{"formula": "Sm3Ru", "sg": "Pnma", "xc": "r²SCAN", "electrons per atom (filled shells, Sm 5d)": 2.1, "band centre from the Fermi level (filled shells, Sm 5d) [eV]": -1.60, "electrons per atom (filled shells, Ru 4d)": 7.5, "band centre from the Fermi level (filled shells, Ru 4d) [eV]": -2.02}
{"formula": "Sc3Rh4Sb", "sg": "R-3m", "xc": "r²SCAN", "electrons per atom (filled shells, Sb 5p)": 3.5, "band centre from the Fermi level (filled shells, Sb 5p) [eV]": -4.64}
{"formula": "tetragonal La2NiRh3As4", "sg": "P-4m2", "xc": "r²SCAN", "mean interband ε2 from 800 to 2500 nm": 31}
{"formula": "tetragonal Fe4Ni15Si", "sg": "P4/mmm", "xc": "r²SCAN", "magnetisation [T]": 1.20, "spin polarisation at Fermi level [%]": -54}
{"formula": "triclinic C18H15ClN2O2", "sg": "P-1", "xc": "r2SCAN+rVV10 shifted to the HSE06 gap", "onset of direct absorption at 1 per μm [eV]": 4.08, "computed onset above band gap [eV]": 0.02, "onset of direct absorption at 10 per μm [eV]": 4.12, "direct absorption at 589 nm [per μm]": 0.00, "efficiency of an ideal solar cell 0.5 μm thick by direct absorption [%]": 0.0}
{"formula": "tetragonal BiIn2Se4", "sg": "P4/nnc", "xc": "r2SCAN+rVV10 shifted to the HSE06 gap", "computed onset above band gap [eV]": 0.31, "onset of direct absorption at 10 per μm [eV]": 2.73, "direct absorption at 589 nm [per μm]": 0.00, "efficiency of an ideal solar cell 0.5 μm thick by direct absorption [%]": 9.8}
{"formula": "BaPd2In5", "sg": "Immm", "xc": "r²SCAN", "mean Bader charge (Ba) [e]": 1.27, "mean Bader charge (Pd) [e]": -0.95, "mean Bader charge (In) [e]": 0.13}
{"formula": "hexagonal YCu3Al2", "sg": "P6/mmm", "xc": "r²SCAN", "states at the Fermi level [per eV per atom]": 0.43}
{"formula": "HgMoO4", "sg": "C2/c", "xc": "r²SCAN", "elastic constant (C44) [GPa]": 23.7, "elastic constant (C55) [GPa]": 31.4, "elastic constant (C66) [GPa]": 45.4, "elastic constant (C15) [GPa]": -17.8, "elastic constant (C25) [GPa]": -8.8, "elastic constant (C35) [GPa]": -9.0}
{"formula": "hexagonal Nb4SnC2Te", "sg": "P-6m2", "xc": "r²SCAN", "permittivity at 633 nm (ε1)": -5.2, "permittivity at 633 nm (ε2)": 21}
{"formula": "trigonal LaIrF6", "sg": "P-31c", "xc": "r²SCAN", "electron density of states mass [m_e]": 22, "effective density of conduction states at 300 K [per cm³]": 2.7e+21, "distance to the next conduction band [eV]": 0.00, "hole mass [m_e]": 24, "hole density of states mass [m_e]": 39, "effective density of valence states at 300 K [per cm³]": 6.1e+21}
{"formula": "Hf2ZnGa3", "sg": "Cmmm", "xc": "r²SCAN", "remark": "metallic, and in good metals electrons carry most of the heat", "bulk over shear modulus": 1.55, "longitudinal sound speed [km/s]": 4.60, "transverse sound speed [km/s]": 2.71, "mean sound speed [km/s]": 3.00, "Debye temperature [K]": 348, "minimum lattice thermal conductivity [W/(m K)]": 0.84}
{"formula": "orthorhombic BaMgAgZn2", "sg": "Imm2", "xc": "r²SCAN", "mean Bader basin volume (Ba) [Å³]": 28.1, "mean Bader basin volume (Mg) [Å³]": 9.3, "mean Bader basin volume (Ag) [Å³]": 31.8, "mean Bader basin volume (Zn) [Å³]": 25.9}
{"formula": "BiCrS3", "sg": "P21/m", "xc": "HSE", "computed band gap [eV]": 1.12}
{"formula": "orthorhombic Mg8AuSn2", "sg": "Immm", "xc": "r²SCAN", "states at the Fermi level [per eV per atom]": 0.24}
{"formula": "tetragonal Ba3Er2O5Cl2", "sg": "I4/mmm", "xc": "r²SCAN", "shear modulus [GPa]": 37.0, "Young's modulus [GPa]": 95.2, "Poisson ratio": 0.29, "density [g/cm³]": 6.24, "hydrostatic bulk modulus [GPa]": 70.8, "universal anisotropy index": 0.75}
{"formula": "trigonal SrRhOsO6", "sg": "P312", "xc": "r²SCAN", "sizes of spin moments (with spin-orbit coupling, Os) [μB]": 0.44}
{"formula": "monoclinic Mg8Pd2Si", "sg": "C2/m", "xc": "r²SCAN", "field gradient Vzz (Si) [×10²¹ V/m²]": -1.49, "field gradient's asymmetry (Si)": 0.21}
{"formula": "tetragonal MgCuSn2P4", "sg": "I-4", "xc": "r²SCAN", "computed band gap with spin-orbit coupling [eV]": 0.00}
{"formula": "monoclinic Mg3InSn2", "sg": "C2/c", "xc": "r²SCAN", "states at Fermi level with spin-orbit coupling [per eV per atom]": 0.32}
{"formula": "hexagonal Hf2ZnN", "sg": "P63/mmc", "xc": "r²SCAN", "states at the Fermi level [per eV per atom]": 0.37}
{"formula": "trigonal La4Pt2I3", "sg": "P-3m1", "xc": "r2SCAN+rVV10", "absorption of a small sphere in water (400 to 700 nm) [μm²/μm³]": 15, "absorption of a small sphere in water (700 to 1350 nm) [μm²/μm³]": 11}
{"formula": "tetragonal CaY4Cu5", "sg": "P4/mmm", "xc": "r²SCAN", "interband ε2 (0.5 eV)": 76, "interband ε2 (0.75 eV)": 51, "interband ε2 (1 eV)": 27, "interband ε2 (1.25 eV)": 12, "interband ε2 (1.5 eV)": 6.9, "interband ε2 (2 eV)": 5.1}
{"formula": "tetragonal PaMnAsO", "sg": "P4/nmm", "xc": "r²SCAN", "nearest neighbours (Pa–O) [Å]": 2.36, "nearest neighbours (Mn–As) [Å]": 2.54}
{"formula": "orthorhombic KNbO(SeO3)2", "sg": "Cmc21", "xc": "r2SCAN+rVV10", "mean Bader charge (K) [e]": 0.88, "mean Bader charge (Nb) [e]": 2.90, "mean Bader charge (Se) [e]": 2.14, "mean Bader charge (O) [e]": -1.15}
{"formula": "Sr2Y2Sn2S", "sg": "I4/mmm", "xc": "r²SCAN", "resistivity times mean free path along worst axis [×10⁻¹⁶ Ω m²]": 124}
{"formula": "La4Cu3Ag", "sg": "Pmm2", "xc": "r²SCAN", "elastic constant (C11) [GPa]": 60.1, "elastic constant (C12) [GPa]": 39.2, "elastic constant (C13) [GPa]": 46.4, "elastic constant (C22) [GPa]": 75.1, "elastic constant (C23) [GPa]": 38.6, "elastic constant (C33) [GPa]": 56.8}
{"formula": "triclinic C14H26N2O10", "sg": "P1", "xc": "r2SCAN+rVV10", "elastic constant (C44) [GPa]": 9.1, "elastic constant (C55) [GPa]": 10.9, "elastic constant (C66) [GPa]": 5.9, "elastic constant (C14) [GPa]": 2.5, "elastic constant (C15) [GPa]": 1.2, "elastic constant (C16) [GPa]": 6.5}
{"formula": "orthorhombic ScMn5Al7", "sg": "Imm2", "xc": "r²SCAN", "log moment slope with log volume": 1.45, "hydrostatic bulk modulus [GPa]": 87.9}
{"formula": "Pd8Sb2Se", "sg": "C2/m", "xc": "r²SCAN", "formation energy [eV per atom]": -0.33}
{"formula": "LaMgIrIn3", "sg": "Pmma", "xc": "r²SCAN", "computed band gap with spin-orbit coupling [eV]": 0.00}
{"formula": "SrRhPtAl5", "sg": "Imm2", "xc": "r²SCAN", "interband ε2 (3 eV)": 10, "interband ε2 (5 eV)": 6.7}